Computed values

formula, symmetry, system, method, result, experimental value
ordered InAs₀.₄Sb₀.₆, R3m, +1.5% biaxial strain in the (11-20) plane, r2SCAN0, "calculated direct gap Eg,dir 0.354 eV", "unstrained InAs0.4Sb0.6 (alloy, F-43m): optical gap = 0.1 eV (298 K, approximate composition of gap minimum; may be raised by Moss-Burstein shift, optical absorption)"
Ag2 Br6 Ge1 Sn1, R3, -, DD-r2SCANH, calculated electronic band gap 4.5 eV, -